DFT results

| Formula | Symmetry | Theory | Result |
|---|---|---|---|
| KCuVCl₆ | C2 | r2SCAN+U+rVV10 | nearest neighbours (Cu–Cl) 2.29 Å; nearest neighbours (V–Cl) 2.30 Å; nearest neighbours (K–Cl) 3.06 Å |
| Sc₂PdPt | P4/mmm | r²SCAN | nearest neighbours (Sc–Pd) 2.85 Å; nearest neighbours (Sc–Pt) 2.85 Å |
| RaHg₄F₁₂ | Im-3m | r²SCAN | nearest neighbours (Hg–F) 2.21 Å; nearest neighbours (Ra–F) 2.89 Å |
| YCo₉Zn₂ | P4/mbm | r²SCAN | nearest neighbours (Co–Co) 2.27 Å; nearest neighbours (Co–Zn) 2.56 Å; nearest neighbours (Y–Co) 2.98 Å |
| PtAgBi | F-43m | r²SCAN | nearest neighbours (Pt–Ag) 2.80 Å; nearest neighbours (Pt–Bi) 2.80 Å |
| LaRuSiN | P4/nmm | r²SCAN | nearest neighbours (Si–N) 1.77 Å; nearest neighbours (Ru–Si) 2.35 Å; nearest neighbours (La–N) 2.41 Å |
| KRuInH6 | P312 | r²SCAN | nearest neighbours (Ru–H) 1.68 Å; nearest neighbours (In–H) 2.16 Å; nearest neighbours (K–H) 2.53 Å |
| NiPd₆Pt₂ | C2/m | r²SCAN | nearest neighbours (Ni–Pd) 2.67 Å; nearest neighbours (Pd–Pt) 2.68 Å |
| HfZr₄Ru₅ | P4/mmm | r²SCAN | nearest neighbours (Hf–Ru) 2.80 Å; nearest neighbours (Zr–Ru) 2.82 Å |
| Zr₂FeZn | P4/mmm | r²SCAN | nearest neighbours (Zr–Fe) 2.84 Å; nearest neighbours (Zr–Zn) 2.84 Å |
| C₁₅H₁₇NO₂ | P-1 | r2SCAN+rVV10 | nearest neighbours (H–O) 0.99 Å; nearest neighbours (C–H) 1.08 Å; nearest neighbours (C–O) 1.27 Å; nearest neighbours (C–N) 1.35 Å; nearest neighbours (C–C) 1.37 Å |
| Ag2ZrF6 | C2/c | r²SCAN | nearest neighbours (Zr–F) 2.06 Å; nearest neighbours (Ag–F) 2.41 Å |
| ScTa₂Co₉ | R-3m | r²SCAN | nearest neighbours (Co–Co) 2.36 Å; nearest neighbours (Sc–Co) 2.74 Å; nearest neighbours (Ta–Co) 2.75 Å |
| Ba₃Zn₄In₂ | C2/m | r²SCAN | nearest neighbours (Zn–Zn) 2.73 Å; nearest neighbours (Zn–In) 2.75 Å; nearest neighbours (Ba–Zn) 3.31 Å |
| Ba₄Sr₃Mg₂ | C2/m | r²SCAN | nearest neighbours (Ba–Mg) 3.70 Å; nearest neighbours (Sr–Mg) 3.81 Å; nearest neighbours (Ba–Sr) 3.96 Å |
| Cs₆RuF₁₂ | R-3 | r²SCAN | nearest neighbours (Ru–F) 1.87 Å; nearest neighbours (Cs–F) 2.77 Å |
| Li3Tl3PtO8 | R-3m | r²SCAN | nearest neighbours (Pt–O) 2.01 Å; nearest neighbours (Li–O) 2.24 Å; nearest neighbours (Tl–O) 2.27 Å |
| CaRhZnGa2 | I-4m2 | r²SCAN | nearest neighbours (Rh–Ga) 2.50 Å; nearest neighbours (Zn–Ga) 2.50 Å; nearest neighbours (Ca–Ga) 3.18 Å |
| SmRh₆Ge₄ | P-6m2 | r²SCAN | nearest neighbours (Rh–Ge) 2.46 Å; nearest neighbours (Sm–Ge) 3.11 Å |
| CaAg₂MnBr₆ | R-3 | r2SCAN+U+rVV10 | nearest neighbours (Mn–Br) 2.70 Å; nearest neighbours (Ag–Br) 2.78 Å; nearest neighbours (Ca–Br) 2.88 Å |
| ThMoTe₂O₉ | C2/c | r²SCAN | nearest neighbours (Mo–O) 1.75 Å; nearest neighbours (Te–O) 1.85 Å; nearest neighbours (Th–O) 2.28 Å |
| Pa₂N₂Po | I4/mmm | r²SCAN | nearest neighbours (Pa–N) 2.30 Å; nearest neighbours (Pa–Po) 3.49 Å |
| MgRuP | P-62m | r²SCAN | nearest neighbours (Ru–P) 2.38 Å; nearest neighbours (Mg–P) 2.62 Å |
| Zr₄CuInN₂ | P-6m2 | r²SCAN | nearest neighbours (Zr–N) 2.27 Å; nearest neighbours (Zr–Cu) 2.81 Å; nearest neighbours (Zr–In) 3.12 Å |